| Compound | Symmetry | System | Theory | Result |
|---|---|---|---|---|
| Sc3PS2 | Immm | - | r²SCAN | electrical resistivity of a square nanowire 8 nm wide at 300 K (r2SCAN, with any SOC correction) 24.6 μΩ cm; electron Drude lifetime τ$_D$ at T = 300 K from r2SCAN, with spin–orbit correction if any 9.8 fs; electron-phonon resistivity at 77 K in the Ziman approximation 1.93 μΩ cm; unscreened free-carrier plasma energy (r2SCAN meta-GGA, any SOC correction included) 5.17 eV; r2SCAN phonon-limited temperature coefficient of resistivity α at 300 K with any correction for spin-orbit coupling 0.388 % per K; maximum-to-minimum directional resistivity ratio from r2SCAN with any spin-orbit coupling correction 1.51 |
| tetragonal SmCu4P2 | P42/mnm | - | r²SCAN | electrical resistivity of a square nanowire 8 nm wide at 300 K (r2SCAN, with any SOC correction) 35.6 μΩ cm; electron Drude lifetime τ$_D$ at T = 300 K from r2SCAN, with spin–orbit correction if any 13.9 fs; electrical resistivity due to phonon scattering at 77 K in the Ziman approximation, using r2SCAN with any correction for spin-orbit interaction 2.76 μΩ cm; unscreened free-carrier plasma energy (r2SCAN meta-GGA, any SOC correction included) 4.19 eV; r2SCAN phonon-limited temperature coefficient of resistivity α at 300 K with any correction for spin-orbit coupling 0.377 % per K; maximum-to-minimum directional resistivity ratio from r2SCAN with any spin-orbit coupling correction 1.12 |
| L12 LaPd$_3$ | - | spin-orbit: if heavy | r²SCAN | electrical resistivity of a square nanowire 8 nm wide at 300 K (r2SCAN, with any SOC correction) 18.0 μΩ cm |
| NbMoB | Cmcm | - | r²SCAN | electrical resistivity of a square nanowire 8 nm wide at 300 K (r2SCAN, with any SOC correction) 31.1 μΩ cm; electron Drude lifetime τ$_D$ at T = 300 K from r2SCAN, with spin–orbit correction if any 14.9 fs; electrical resistivity due to phonon scattering at 77 K in the Ziman approximation, using r2SCAN with any correction for spin-orbit interaction 1.33 μΩ cm; plasma energy ħω_p (r2SCAN) 4.56 eV; r2SCAN phonon-limited temperature coefficient of resistivity α at 300 K with any correction for spin-orbit coupling 0.420 % per K; maximum-to-minimum directional resistivity ratio from r2SCAN with any spin-orbit coupling correction 1.23 |
| Y5Ge3 | P63/mcm | - | r²SCAN | electrical resistivity of a square nanowire 8 nm wide at 300 K (r2SCAN, with any SOC correction) 146.4 μΩ cm; electron Drude lifetime τ$_D$ at T = 300 K from r2SCAN, with spin–orbit correction if any 14.6 fs; electron-phonon resistivity at 77 K in the Ziman approximation 21.91 μΩ cm; unscreened free-carrier plasma energy (r2SCAN meta-GGA, any SOC correction included) 1.65 eV; r2SCAN phonon-limited temperature coefficient of resistivity α at 300 K with any correction for spin-orbit coupling 0.354 % per K; maximum-to-minimum directional resistivity ratio from r2SCAN with any spin-orbit coupling correction 1.05 |
| Sc$_6$AsS$_3$ | No. 12 | spin-orbit: if heavy | r²SCAN | electrical resistivity of a square nanowire 8 nm wide at 300 K (r2SCAN, with any SOC correction) 54.3 μΩ cm |
| YCBr | C2/m | - | r²SCAN | electrical resistivity of a square nanowire 8 nm wide at 300 K (r2SCAN, with any SOC correction) 44.7 μΩ cm; electron Drude lifetime τ$_D$ at T = 300 K from r2SCAN, with spin–orbit correction if any 5.5 fs; electrical resistivity due to phonon scattering at 77 K in the Ziman approximation, using r2SCAN with any correction for spin-orbit interaction 9.70 μΩ cm; unscreened free-carrier plasma energy (r2SCAN meta-GGA, any SOC correction included) 3.65 eV; r2SCAN phonon-limited temperature coefficient of resistivity α at 300 K with any correction for spin-orbit coupling 0.396 % per K; maximum-to-minimum directional resistivity ratio 313.39 |
| MnP-type MoAs | - | - | r²SCAN | electrical resistivity of a square nanowire 8 nm wide at 300 K (r2SCAN, with any SOC correction) 62.9 μΩ cm; τ$_{Drude}$(300 K) 9.3 fs; electrical resistivity due to phonon scattering at 77 K in the Ziman approximation, using r2SCAN with any correction for spin-orbit interaction 8.43 μΩ cm; plasma energy ħω_p (r2SCAN) 3.06 eV; r2SCAN phonon-limited temperature coefficient of resistivity α at 300 K with any correction for spin-orbit coupling 0.365 % per K; maximum-to-minimum directional resistivity ratio from r2SCAN with any spin-orbit coupling correction 1.88 |
| LaIn3 | Pm-3m | - | r²SCAN | electrical resistivity of a square nanowire 8 nm wide at 300 K (r2SCAN, with any SOC correction) 34.0 μΩ cm; electron Drude lifetime τ$_D$ at T = 300 K from r2SCAN, with spin–orbit correction if any 7.6 fs; electron-phonon resistivity at 77 K in the Ziman approximation 3.87 μΩ cm; unscreened free-carrier plasma energy (r2SCAN meta-GGA, any SOC correction included) 5.95 eV; r2SCAN phonon-limited temperature coefficient of resistivity α at 300 K with any correction for spin-orbit coupling 0.343 % per K; maximum-to-minimum directional resistivity ratio from r2SCAN with any spin-orbit coupling correction 1.00 |
| Sc$_6$GeS$_3$ | No. 12 | spin-orbit: if heavy | r²SCAN | electrical resistivity of a square nanowire 8 nm wide at 300 K (r2SCAN, with any SOC correction) 60.0 μΩ cm |
| orthorhombic RuB$_2$ | - | - | r²SCAN | electrical resistivity of a square nanowire 8 nm wide at 300 K (r2SCAN, with any SOC correction) 40.6 μΩ cm; electron Drude lifetime τ$_D$ at T = 300 K from r2SCAN, with spin–orbit correction if any 13.0 fs; electrical resistivity due to phonon scattering at 77 K in the Ziman approximation, using r2SCAN with any correction for spin-orbit interaction 2.83 μΩ cm; unscreened free-carrier plasma energy (r2SCAN meta-GGA, any SOC correction included) 3.65 eV; temperature coefficient of resistivity (TCR) due to electron-phonon scattering at 300 K 0.425 % per K; maximum-to-minimum directional resistivity ratio from r2SCAN with any spin-orbit coupling correction 1.69 |
| Zr$_5$Ge$_3$ | No. 193 | - | r²SCAN | electrical resistivity of a square nanowire 8 nm wide at 300 K (r2SCAN, with any SOC correction) 34.7 μΩ cm; electron Drude lifetime τ$_D$ at T = 300 K from r2SCAN, with spin–orbit correction if any 14.8 fs; electrical resistivity due to phonon scattering at 77 K in the Ziman approximation, using r2SCAN with any correction for spin-orbit interaction 6.24 μΩ cm; unscreened free-carrier plasma energy (r2SCAN meta-GGA, any SOC correction included) 2.79 eV; r2SCAN phonon-limited temperature coefficient of resistivity α at 300 K with any correction for spin-orbit coupling 0.365 % per K; maximum-to-minimum directional resistivity ratio from r2SCAN with any spin-orbit coupling correction 2.28 |
| Ca2Pd2Ge | Fdd2 | - | r²SCAN | electrical resistivity of a square nanowire 8 nm wide at 300 K (r2SCAN, with any SOC correction) 84.1 μΩ cm; electron Drude lifetime τ$_D$ at T = 300 K from r2SCAN, with spin–orbit correction if any 19.9 fs; electrical resistivity due to phonon scattering at 77 K in the Ziman approximation, using r2SCAN with any correction for spin-orbit interaction 14.35 μΩ cm; unscreened free-carrier plasma energy (r2SCAN meta-GGA, any SOC correction included) 1.82 eV; r2SCAN phonon-limited temperature coefficient of resistivity α at 300 K with any correction for spin-orbit coupling 0.349 % per K; maximum-to-minimum directional resistivity ratio from r2SCAN with any spin-orbit coupling correction 5.05 |
| CaRhIn | No. 62 | - | r²SCAN | electrical resistivity of a square nanowire 8 nm wide at 300 K (r2SCAN, with any SOC correction) 25.7 μΩ cm; electron Drude lifetime τ$_D$ at T = 300 K from r2SCAN, with spin–orbit correction if any 13.8 fs; electrical resistivity due to phonon scattering at 77 K in the Ziman approximation, using r2SCAN with any correction for spin-orbit interaction 3.62 μΩ cm; unscreened free-carrier plasma energy (r2SCAN meta-GGA, any SOC correction included) 4.37 eV; r2SCAN phonon-limited temperature coefficient of resistivity α at 300 K with any correction for spin-orbit coupling 0.348 % per K; maximum-to-minimum directional resistivity ratio from r2SCAN with any spin-orbit coupling correction 1.44 |
| Nb$_2$InC MAX phase | No. 194 | - | r²SCAN | electrical resistivity of a square nanowire 8 nm wide at 300 K (r2SCAN, with any SOC correction) 32.8 μΩ cm; electron Drude lifetime τ$_D$ at T = 300 K from r2SCAN, with spin–orbit correction if any 11.3 fs; electrical resistivity due to phonon scattering at 77 K in the Ziman approximation, using r2SCAN with any correction for spin-orbit interaction 2.84 μΩ cm; unscreened free-carrier plasma energy (r2SCAN meta-GGA, any SOC correction included) 4.24 eV; r2SCAN phonon-limited temperature coefficient of resistivity α at 300 K with any correction for spin-orbit coupling 0.402 % per K; maximum-to-minimum directional resistivity ratio 2.06 |
| C15 ScAl2 | Fd-3m | - | r²SCAN | electrical resistivity of a square nanowire 8 nm wide at 300 K (r2SCAN, with any SOC correction) 32.1 μΩ cm; electron Drude lifetime τ$_D$ at T = 300 K from r2SCAN, with spin–orbit correction if any 17.4 fs; electron-phonon resistivity at 77 K in the Ziman approximation 1.45 μΩ cm; unscreened free-carrier plasma energy (r2SCAN meta-GGA, any SOC correction included) 4.17 eV; r2SCAN phonon-limited temperature coefficient of resistivity α at 300 K with any correction for spin-orbit coupling 0.398 % per K; maximum-to-minimum directional resistivity ratio from r2SCAN with any spin-orbit coupling correction 1.00 |